Compound	Space group	Method	Remark	Result
rhombohedral FeAgLi₂Cl₆	R-3, #148	r2SCAN+U	-	largest atomic moment 4.05 μB; magnetisation 0.00 T; lead of parallel spins over the best other order -9 meV per magnetic atom
cubic BeLi₆F₈	Fm-3m, #225	HSE06 hybrid DFT	-	calculated least direct gap 11.22 eV; density 2.67 g/cm³; energy above competing phases 69 meV/atom
MgMnSe2	Pna21	HSE06 hybrid DFT	-	calculated band gap 3.5 eV
tetragonal GaNbSc	I4/mmm, #139	GGA-PBE	-	density 5.93 g/cm³; energy above competing phases 2 meV/atom; cohesive energy 5.00 eV/atom; states at Fermi level 0.70 per eV per atom
cubic OsFe	Pm-3m, #221	r2SCAN meta-GGA	-	largest atomic moment 2.84 μB; magnetisation 0.00 T; size of the spin polarisation at Fermi level 0.0 %; lead of parallel spins over the best other order -125.4 meV per magnetic atom
tetragonal Cu₄Ag₃F₁₂	I4mm, #107	r2SCAN meta-GGA	the magnetic order is undecided	largest atomic moment 0.97 μB; magnetisation 0.03 T; size of the spin polarisation at Fermi level 6 %; lead of parallel spins over the best other order -20 meV per magnetic atom
monoclinic cesium aluminate	P2/m, #10	r2SCAN meta-GGA	-	net moment 0.0 μB per atom
cubic InIrSc₂	Fm-3m, #225	r2SCAN meta-GGA	-	volume 19 Å³ per atom
orthorhombic Zn₂Pd₃Sr₂Na	Cmcm, #63	r2SCAN meta-GGA	-	energy of formation -0.5 eV per atom
monoclinic Li₉Ge₂	C2/m, #12	GGA-PBEsol	-	volume 15 Å³ per atom
orthorhombic FeTe₃I₂	Cmcm, #63	HSE06 hybrid DFT	-	calculated band gap 0.7 eV
hexagonal Pt₆Ni₃Sr₂B₆	P6/mmm, #191	r2SCAN meta-GGA	-	density 10.94 g/cm³; energy above competing phases 146 meV/atom; cohesive energy 5.63 eV/atom; states at Fermi level 0.46 per eV per atom